Computed values

When gaseous Ca(OH)2 (name: dihydroxocalcium) is calculated with PBE0-D3(BJ)//ωB97X-D3(BJ) (remark: not checked against measurements), the ionization energy without geometry relaxation is 9.19 eV, the adiabatic ionization potential is 8.65 eV, the AEA is 0.42 eV and the vertical detachment energy of the anion is 0.56 eV.

We ran HSE on a F-for-N substitution (F(N)) in wurtzite gallium(III) nitride (charge +1, spin 1/2, about Cs symmetry, nucleus: N with 4 Ga at 1.91 to 1.97 Å, 3.77 Å from the atom with the most spin, mean of 2 alike) (remark: this charge is never the stable one) and found that its isotropic hyperfine parameter A_iso of ¹⁴N is 6.86 MHz, its ¹⁴N anisotropic hyperfine constant b (A∥ = a + 2b) is 0.73 MHz, its ¹⁴N NQCC is 0.44 MHz, its asymmetry parameter η is 0.59, its net unpaired spin inside the atomic Voronoi polyhedron is 0.017 electrons and its s-orbital spin population in the atom's PAW sphere is 0.002 electrons.

When the dissociation of adsorbed CH2NH into adsorbed CH2N and H on Ir(111) is calculated with rev-vdW-DF2 (remark: not checked against measurements), the ΔE of reaction with adsorbates at infinite separation is 0.02 eV.

When the reaction MoCl5 → MoCl4* + Cl* at a full inhibitor layer of butyl(dimethylamino)dimethylsilane (bound by SiMe2(nBu)(NMe2) + H* → SiC6H15* + C2H7N; 2.7 per nm²), less one molecule per cell, on a-Al2O3 with an OH site density of 7.2 sites/nm² (1.11 nm² of surface per supercell) is calculated with rev-vdW-DF2//r2SCAN+rVV10 (remark: not checked against measurements; one patch of a glass that a learned potential made; the reference layer relaxed to a lower form; the slab has a lower form), the reaction energy from the separated reactants to the adsorbed products is -0.59 eV.

We ran DD-RSH-CAM on S on Si's site in diamond cubic Si (space group Fd-3m) (remark: a further charge may be stable) and found that its maximum stable charge state, q_max is 2 e and its minimum stable charge q_min is 0.00 e.

When bond cleavage in isolated Ir(SiH3)(CO)⁻ giving Ir(CO)⁻ + SiH3 is calculated with ωB97M-V//ωB97X-D3(BJ) (remark: not checked against measurements; includes a large, rough spin-orbit shift), the D(0 K) is 4.01 eV.

We ran r2SCAN+rVV10 on the ligand transfer F* + HCl → Cl* + HF, which hands Cl to a top Sc atom (originally bonded to 5 F) on ScF3(100), fivefold site (periodic surface cell, 1.62 nm² in area) (remark: not checked against measurements) and found that its overall reaction energy, separated reactants to separated products is 0.04 eV, its reaction energy to the adsorbed products, referenced to the separated reactants, excluding desorption is -0.54 eV and its reaction energy of the product desorption step is 0.59 eV.

We ran harmonic transition-state theory on optB88-vdW//rev-vdW-DF2 on the reaction N2H4* → NH2NH* + H* on Cu(111) (remark: the same calculation in rev-vdW-DF2 missed its lab check on barriers) and found that its log10 k_fwd (s⁻¹) at 200 °C is 0.0, its log10 k_fwd (s⁻¹) at 300 °C is 2.1, its log10 k_fwd (s⁻¹) at 400 °C is 3.6, its log10 of the reverse reaction rate per site in s⁻¹ at unit coverages and 300 °C is 3.7 and its log₁₀ of the surface reaction probability per collision from the gas phase at 300 °C is -6.9.